The (001) surface of MgZnAl2As2Te2 in P-421m was studied in r2SCAN meta-GGA, where its IP equals 5.57 eV.

Within a fit to the RPA's screening (on r2SCAN's bands), SrLa2Cu2ZnTe3Se3 in Cm is found to have a range-separation parameter of 1.20 Å⁻¹.

lithium indium oxide in Pnma was studied in r2SCAN meta-GGA, where its r2SCAN-calculated ε_inf equals 3.83.

Within r2SCAN meta-GGA, YFe2Si3 in P-3m1 is found to have a crystal density of 5.46 g cm⁻³, an E_compound − E_competing phases of 85 meV atom⁻¹, a cohesive energy of 5.01 eV/atom and a density of states at the Fermi level of 0.34 per eV per atom.

Within r2SCAN+U, a neutral missing oxygen atom in Sr2NiNbO6 in I4/m (O-rich) is found to have a ΔE_f of 1.12 eV.

Within r2SCAN meta-GGA, CaIrIn4 in Pmma is found to have a shear modulus μ of 40 GPa and an elastic modulus (E) of 101 GPa.

Ba4W3S7 in Fm-3m was studied in r2SCAN meta-GGA, where its formation energy from the elements equals -1.50 eV/atom.

RbInO2 in R-3m was studied in HSE06 hybrid DFT, where its theoretical bandgap energy equals 3.63 eV.

Within HSE06 hybrid DFT, KAgV2O6 in C2/c is found to have a theoretical minimum direct band gap of 3.47 eV and a theoretical band-gap energy (incl. SOC) of 3.41 eV.

HfZr2Se2 in I4/mmm was studied in r2SCAN+rVV10, where its crystal density equals 8.02 g cm⁻³, its E_compound − E_competing phases equals 67 meV atom⁻¹, its cohesive energy equals 6.02 eV/atom and its density of states at the Fermi level equals 0.32 per eV per atom.

Within the study of doping limits (r2SCAN+rVV10, against HSE06's band edges), Li3TaSe4 in C2/c is found to have an n-type Fermi-level pinning position below the conduction band edge of 0.46 eV.

Within r2SCAN meta-GGA, the (010) surface of Ca2NiTeO6 in P21/c is found to have a γ_surf of 1.35 J/m².

Within r2SCAN meta-GGA, PrLuO3 in Pnma (remark: 4f moments left out) is found to have a net spin moment of 0.00 Bohr magnetons per atom.

Within r2SCAN meta-GGA, NbFe10Co18Ni4Cu2Ga13 in Pm (remark: the magnetic order is undecided) is found to have a net spin moment of 0.00 Bohr magnetons per atom.

Ca8Sn2Te9 in P-3m1 was studied in r2SCAN meta-GGA, where its formation energy from the elements equals -1.61 eV/atom.

Within r2SCAN meta-GGA, the (310) surface plane of Sc4HfN5 in I4/m is found to have a work function φ of 2.29 eV.

Within r2SCAN meta-GGA, the (10-12) surface plane of PbGe5O12 in P-31m (remark: about 0.3 eV less on a face of like energy) is found to have a semilocal IP of 8.26 eV and an electron affinity E_ea calculated with a semilocal XC functional of 7.23 eV.

bismuth triselenide in Cmcm was studied in r2SCAN+rVV10, where its crystal density equals 7.48 g cm⁻³, its E_compound − E_competing phases equals 33 meV atom⁻¹ and its cohesive energy equals 3.05 eV/atom. Measurements on Bi2Se3 (R-3m) find a density of 7.51 g/cm³ (298 K) and a cohesive energy of 2.62 eV per atom (heats of formation).

The (100) surface plane of GeTeS in P21/c was studied in r2SCAN+rVV10, where its γ_surf equals 0.13 J/m².

The (021) surface plane of LiPaO3 in C2221 was studied in r2SCAN+rVV10, where its γ_surf equals 0.68 J/m².

RbNaSi4O9 in R3 was studied in r2SCAN meta-GGA, where its mean atomic volume equals 15.7 Å^3/atom.

Within r2SCAN meta-GGA, Sc2RhGa in Fm-3m is found to have a theoretical bandgap energy of 0.00 eV.

Within RPA, on RPBE's structures, the (010) surface plane of monoclinic Cu2SiS3 (sites: 1) is found to have an E_ads(H) from the RPA of 0.02 eV.

Within r2SCANh, TiCuZn7Al7P8S8 in R3m is found to have a net spin moment of 0.00 Bohr magnetons per atom.